First-principles data

B3LYP predicts that CdHgS2 [Cm] (remark: doubtful: it includes the strain energy of another functional's geometry) has an energy relative to the Pna21 ordering of 0.176 meV/atom.